Calculated properties

full-Heusler FeCo2Ge | LDA (remark: doubtful) | N(E) within ~0.2 eV of EF: 1.158 states/eV per atom | spin polarization near the Fermi level: -62.52 %
palladium, (311)-oriented film, about 10 Å thick, with Fe for the outermost Pd | LDA | N(E) within ~0.2 eV of EF: 1.214 states/eV per atom | spin polarization near the Fermi level: -44.45 % | highest spin moment of any atom: 3.129 μ_B
Ru3Mo [P63/mmc, #194], (0001) slab, 8.6 Å film | PBE | N(E) within ~0.2 eV of EF: 1.044 states/eV per atom
ordered Hf0.5Ti0.5N [P-6m2, #187], (11-20) slab, 4.6 Å film | PBE | N(E) within ~0.2 eV of EF: 0.681 states/eV per atom